{"formula": "gas-phase reaction TiCp(NMe2)3 + HF → TiCpF(NMe2)2 + HNMe2", "xc": "transition-state theory on ωB97M-V//PBE0-D3(BJ)", "remark": "not checked against measurements; the reactants first form a complex; the barrier from the reactants' complex may be much higher", "log10 k_eff (s⁻¹) per molecule at 100 Pa co-reactant pressure and 200 °C": 4.9, "log10 k_eff (s⁻¹) per molecule at 100 Pa co-reactant pressure and 300 °C": 4.3, "log10 k_eff (s⁻¹) per molecule at 100 Pa co-reactant pressure and 400 °C": 3.9}
{"formula": "the gas-phase reaction SnEt4 + HF → SnEt3F + C2H6", "xc": "transition-state theory on r2SCAN-D4//PBE0-D3(BJ)", "remark": "not checked against measurements; the barrier from the reactants' complex may be much higher", "log10 k_eff (s⁻¹) per molecule at 100 Pa co-reactant pressure and 200 °C": -3.6, "log10 k_eff (s⁻¹) per molecule at 100 Pa co-reactant pressure and 300 °C": -2.4, "log10 k_eff (s⁻¹) per molecule at 100 Pa co-reactant pressure and 400 °C": -1.6}
{"formula": "gas-phase reaction HfCp(NMe2)3 + HF → HfCpF(NMe2)2 + HNMe2", "xc": "transition-state theory on CCSD(T)//PBE0-D3(BJ)", "remark": "not checked against measurements; the reactants first form a complex; the barrier from the reactants' complex may be much higher", "log10 k_eff (s⁻¹) per molecule at 100 Pa co-reactant pressure and 200 °C": 6.4, "log10 k_eff (s⁻¹) per molecule at 100 Pa co-reactant pressure and 300 °C": 5.7, "log10 k_eff (s⁻¹) per molecule at 100 Pa co-reactant pressure and 400 °C": 5.1}
{"formula": "gas-phase reaction Si(nPr)Cl3 + HF → SiFCl3 + C3H8", "xc": "transition-state theory on CCSD(T)//PBE0-D3(BJ)", "remark": "not checked against measurements; the barrier from the reactants' complex may be much higher", "log10 k_eff (s⁻¹) per molecule at 100 Pa co-reactant pressure and 200 °C": -17.8, "log10 k_eff (s⁻¹) per molecule at 100 Pa co-reactant pressure and 300 °C": -14.3, "log10 k_eff (s⁻¹) per molecule at 100 Pa co-reactant pressure and 400 °C": -11.8}
{"formula": "gas-phase reaction GeEt4 + NH3 → GeEt3(NH2) + C2H6", "xc": "transition-state theory on ωB97M-V//PBE0-D3(BJ)", "remark": "not checked against measurements; the barrier from the reactants' complex may be much higher", "log10 k_eff (s⁻¹) per molecule at 100 Pa co-reactant pressure and 200 °C": -23.1, "log10 k_eff (s⁻¹) per molecule at 100 Pa co-reactant pressure and 300 °C": -18.5, "log10 k_eff (s⁻¹) per molecule at 100 Pa co-reactant pressure and 400 °C": -15.3}
{"formula": "gas-phase reaction Ga(OtBu)3 + H2S → Ga(OtBu)2(SH) + tBuOH", "xc": "transition-state theory on r2SCAN-D4//PBE0-D3(BJ)", "remark": "not checked against measurements; the saddle lies below the separated products; the reactants first form a complex; the barrier from the reactants' complex may be much higher", "log10 k_eff (s⁻¹) per molecule at 100 Pa co-reactant pressure and 200 °C": 5.8, "log10 k_eff (s⁻¹) per molecule at 100 Pa co-reactant pressure and 300 °C": 5.1, "log10 k_eff (s⁻¹) per molecule at 100 Pa co-reactant pressure and 400 °C": 4.7}
{"formula": "gas-phase reaction SiMe2(OMe)2 + HF → SiMeF(OMe)2 + CH4", "xc": "transition-state theory on ωB97M(2)//PBE0-D3(BJ)", "remark": "not checked against measurements; the barrier from the reactants' complex may be much higher", "log10 k_eff (s⁻¹) per molecule at 100 Pa co-reactant pressure and 200 °C": -12.9, "log10 k_eff (s⁻¹) per molecule at 100 Pa co-reactant pressure and 300 °C": -10.3, "log10 k_eff (s⁻¹) per molecule at 100 Pa co-reactant pressure and 400 °C": -8.4}
{"formula": "gas-phase reaction RhCp(cod) + H2 → RhH(cod) + CpH", "case": "cod: 1,5-cyclooctadiene", "xc": "transition-state theory on ωB97M(2)//PBE0-D3(BJ)", "remark": "not checked against measurements; the saddle lies below the separated products; oxidative addition wasn't searched", "log10 k_eff (s⁻¹) per molecule at 100 Pa co-reactant pressure and 200 °C": -16.4, "log10 k_eff (s⁻¹) per molecule at 100 Pa co-reactant pressure and 300 °C": -11.9, "log10 k_eff (s⁻¹) per molecule at 100 Pa co-reactant pressure and 400 °C": -9.6}
{"formula": "gas-phase reaction Ge(NMe2)4 + HF → GeF(NMe2)3 + HNMe2", "xc": "transition-state theory on ωB97M-V//PBE0-D3(BJ)", "remark": "not checked against measurements; the reactants first form a complex; the barrier from the reactants' complex may be much higher", "log10 k_eff (s⁻¹) per molecule at 100 Pa co-reactant pressure and 200 °C": 2.9, "log10 k_eff (s⁻¹) per molecule at 100 Pa co-reactant pressure and 300 °C": 2.9, "log10 k_eff (s⁻¹) per molecule at 100 Pa co-reactant pressure and 400 °C": 2.9}
{"formula": "the gas-phase reaction Zr(OEt)4 + HF → ZrF(OEt)3 + EtOH", "xc": "transition-state theory on ωB97M-V//PBE0-D3(BJ)", "remark": "not checked against measurements; the reactants first form a complex; the barrier from the reactants' complex may be much higher; at the collision or kT/h limit", "log10 k_eff (s⁻¹) per molecule at 100 Pa co-reactant pressure and 200 °C": 6.9}
{"formula": "gas-phase reaction Ge(acac)2 + H2O → Ge(OH)(acac) + Hacac", "case": "acac: acetylacetonato", "xc": "transition-state theory on r2SCAN-D4//ωB97M-V", "remark": "not checked against measurements; the barrier from the reactants' complex may be much higher", "log10 k_eff (s⁻¹) per molecule at 100 Pa co-reactant pressure and 200 °C": -0.1, "log10 k_eff (s⁻¹) per molecule at 100 Pa co-reactant pressure and 300 °C": 0.4, "log10 k_eff (s⁻¹) per molecule at 100 Pa co-reactant pressure and 400 °C": 0.7}
{"formula": "gas-phase reaction ZnI2 + H2O → ZnI(OH) + HI", "xc": "transition-state theory on ωB97M-V", "remark": "not checked against measurements; the saddle lies below the separated products; the barrier from the reactants' complex may be much higher", "log10 k_eff (s⁻¹) per molecule at 100 Pa co-reactant pressure and 200 °C": -5.9, "log10 k_eff (s⁻¹) per molecule at 100 Pa co-reactant pressure and 300 °C": -4.1, "log10 k_eff (s⁻¹) per molecule at 100 Pa co-reactant pressure and 400 °C": -2.8}
{"formula": "gas-phase reaction AlH3 + H2O → AlH2(OH) + H2", "xc": "transition-state theory on r2SCAN-D4//PBE0-D3(BJ)", "remark": "not checked against measurements; the reactants first form a complex; the barrier from the reactants' complex may be much higher", "log10 k_eff (s⁻¹) per molecule at 100 Pa co-reactant pressure and 400 °C": 6.8}
{"formula": "the gas-phase reaction SiMeCl3 + HF → SiFCl3 + CH4", "xc": "transition-state theory on ωB97M-V//PBE0-D3(BJ)", "remark": "not checked against measurements; the barrier from the reactants' complex may be much higher", "log10 k_eff (s⁻¹) per molecule at 100 Pa co-reactant pressure and 200 °C": -16.0, "log10 k_eff (s⁻¹) per molecule at 100 Pa co-reactant pressure and 300 °C": -12.8, "log10 k_eff (s⁻¹) per molecule at 100 Pa co-reactant pressure and 400 °C": -10.5}
{"formula": "gas-phase reaction SbBr3 + HF → SbFBr2 + HBr", "xc": "transition-state theory on ωB97M-V//PBE0-D3(BJ)", "remark": "not checked against measurements; the barrier from the reactants' complex may be much higher", "log10 k_eff (s⁻¹) per molecule at 100 Pa co-reactant pressure and 200 °C": -3.6, "log10 k_eff (s⁻¹) per molecule at 100 Pa co-reactant pressure and 300 °C": -2.4, "log10 k_eff (s⁻¹) per molecule at 100 Pa co-reactant pressure and 400 °C": -1.6}
{"formula": "the gas-phase reaction Rh(hfac)(C2H4)2 + H2 → RhH(C2H4)2 + Hhfac", "case": "hfac: hexafluoroacetylacetonato", "xc": "transition-state theory on ωB97M(2)//PBE0-D3(BJ)", "remark": "not checked against measurements; the saddle lies below the separated products; oxidative addition wasn't searched", "log10 k_eff (s⁻¹) per molecule at 100 Pa co-reactant pressure and 200 °C": -8.5, "log10 k_eff (s⁻¹) per molecule at 100 Pa co-reactant pressure and 300 °C": -6.2, "log10 k_eff (s⁻¹) per molecule at 100 Pa co-reactant pressure and 400 °C": -4.6}